{"formula": "β-dimagnesium silicide(1 1 0) surface", "case": "half a layer of Mg2Si termination above Mg2Si, from the bulk band edges", "xc": "DFT-HSE06", "electron affinity (EA) [eV]": 3.4}
{"formula": "Ti4CO5(1 0 0) surface", "sg": "C2/m", "case": "TiO2 termination above Ti2CO", "xc": "r2SCAN+U", "surface relaxation Δz of the outer O atoms (relative to the slab center, outward positive) [Å]": -0.04, "surface relaxation Δz of the outer Ti atoms (relative to the slab center, outward positive) [Å]": -0.15}
{"formula": "Ag2GeTeS2", "sg": "Imm2", "case": "point defect Al_Ge", "xc": "r2SCAN+rVV10 with HSE06 band edges", "(0/−1) CTL above the VBM [eV]": 0.03, "(0/−1) CTL below the CBM [eV]": 0.95}
{"formula": "Cu2BS3(1 1 0) surface", "sg": "Cc", "case": "half a layer of CuS termination above Cu and, on the other side, half a layer of CuS termination above CuS and S", "xc": "DFT-r2SCAN", "average surface formation energy [J/m2]": 0.62, "directionally averaged mean tensile surface stress f [N/m]": 0.4}